Calculated properties

crystal & space group & system & functional & remark & result \\
\hline
short-circuited W(110)/HfO₂(001)/W(110) capacitor with a polar Pca2_1 film & - & 8 cation planes thick, bcc W strained to fit the film, abrupt single-domain model, polarization counted from cubic fluorite, with 1/2 H added for each outermost cation at its top interface, polarized away from the top interface, planes counted from the interface that the polarization points away from & r²SCAN+rVV10 & not checked against measurements & layer-resolved out-of-plane cation–anion polar shift (cation layer 2) 0.28 angstrom; layer-resolved out-of-plane cation–anion polar shift (cation layer 3) 0.30 angstrom; layer-resolved out-of-plane cation–anion polar shift (cation layer 4) 0.30 angstrom; layer-resolved out-of-plane cation–anion polar shift (cation layer 5) 0.30 angstrom; layer-resolved out-of-plane cation–anion polar shift (cation layer 6) 0.30 angstrom; layer-resolved out-of-plane cation–anion polar shift (cation layer 7) 0.31 angstrom \\
clean m-ZrO₂(1̄11) & - & reaction N2H4 → NHNH2* + H* (dissociative adsorption), in-plane supercell area of 1.33 nm² & rev-vdW-DF2//r²SCAN+rVV10 & r2SCAN+rVV10 missed its lab check on barriers; a higher saddle may lie on the way & E_act (adsorbed reactants → TS) 0.97 eV; TS energy relative to isolated reactants -0.84 eV; backward energy barrier 0.15 eV \\
bare C54-phase TiSi₂(001) & - & surface Si atom (bonded to Si and 4 Ti, and to Zr of the adsorbate; level with the adsorbate-free surface's top heavy atom; one of 2 alike) beside reacted ZrCp(NMe2)3 (split into C9H17N2Zr (on Si and Ti) and C2H6N (on Ti)), at a coverage of 0.64/nm² & RPBE ΔSCF on r²SCAN+rVV10 geometries & its lab check passed, but had no case like this; the thin slab distorts; the surface is metastable, as it has a lower form; other products may be lower & Si 2p3/2 binding energy (referenced to the Fermi level, calibrated to one measured line) 99.10 eV; Si 2p3/2 binding energy shift relative to the substrate peak 0.02 eV \\
Ru(CH₂CHCH₂)₂* → Ru(CH₂CHCH₂)* + CH₂CHCH₂* on Ru(0001) & - & - & harmonic transition-state theory on RPBE//rev-vdW-DF2 & close to its periodic image, so may depend on the cell's size & log10 k_fwd (s⁻¹) at 200 °C 8.8; log10 k_fwd (s⁻¹) at 300 °C 9.6; log10 k_fwd (s⁻¹) at 400 °C 10.1; lg(k_rev/s⁻¹) at 300 °C, site-normalised, unit coverages 3.9 \\
germanium dangling bond back-bonded to three germanium atoms near the interface of GeO₂ with Ge(001) & - & 1.5 Å into the Ge from interface 2, total charge 0, reaction: Ge• + H2 → Ge-H + H & r²SCAN & one path at one site in one model; not checked against measurements & reaction energy at infinite separation of reactants and products 1.84 eV \\
Si–Si bond rupture on H₂O attack in aqueous medium (silicon represented by the cluster SiH(SiH₃)₂–SiH₃) & - & no added explicit water, 1 mol L⁻¹ etchant, direct reaction path bypassing any adduct & r²SCAN-D4/SMD//B3LYP-D4 & this method missed its lab check; the change with temperature is unreliable & base-10 logarithm of the per-bond Eyring rate (s⁻¹) in neat water at 80 °C -14.5; base-10 logarithm of the per-bond Eyring rate (s⁻¹) in neat water at 160 °C -10.2 \\
elementary step Rh(CH₂CHCH₂)(CO)₂* → Rh(CH₂CHCH₂)(CO)* + CO* on Rh(211) in the presence of 7.5 preadsorbed CO per nm² & - & in-plane cell area 1.07 nm² & harmonic transition-state theory on RPBE//rev-vdW-DF2 & may be too fast, as any rise to the separated fragments isn't counted & log₁₀ of the reaction probability per gas-surface collision at 300 °C, without blocking by the layer -21.6 \\
Cl_O in amorphous In-Ga-Zn-O (In:Ga:Zn = 4:2:3) & - & - & r²SCAN & a learned potential made the glass; not checked against measurements & SD over sites of the energy of incorporation from ½Cl₂ into an existing oxygen vacancy (charge 0 before, +1 after, Fermi level at the conduction band edge) 0.23 eV; SD over sites of the energy of incorporation from ½Cl₂ into an existing oxygen vacancy (charge +2 before, +1 after, Fermi level at the conduction band edge) 0.49 eV \\
C-type scandium oxide & - & Pt_Sc center, 24d site, 6-fold O coordination, mean distance 2.12 Å & r²SCAN & this charge state isn't settled & nearest-neighbour Pt–O distance, charge state +3 1.93 angstrom; Pt displacement from the ideal lattice site, charge state +3 0.02 angstrom \\
gaseous InMe(acac) & - & name: (acetylacetonato)(methyl)indium & G0W0@ωB97X-D3(BJ)//ωB97X-D3(BJ) & not checked against measurements & binding energy of the occupied level numbered 25 from the HOMO, degenerate sets counted once 24.7 eV; binding energy of the occupied level numbered 26 from the HOMO, degenerate sets counted once 31.4 eV \\
Y at the Σ13 (320)[001] symmetric tilt grain boundary in fcc Cu & - & one solute atom per 0.69 nm² & r²SCAN & not checked against measurements & surface segregation energy from a substitutional site in bulk Cu, solute at its most stable site on either fracture surface (negative if bound) -2.23 eV \\
quartz (silica) & P3₂21, No. 154 & Al_Si-Ga_Si, ground-state configuration in each charge state & HSE & the supercell may bias an open shell's anisotropy; not checked against measurements & lowest principal elastic dipole moment at charge -1 and E_F = E_v (positive sign: defect expands the lattice) 0.7 eV; second-largest principal value of the elastic dipole tensor P_ij at q = -1 with the Fermi level at the valence band edge (positive sign for expansion) 3.4 eV; largest principal value of the elastic dipole tensor in charge state -1 with the Fermi level at the VBM (positive for lattice expansion) 7.3 eV \\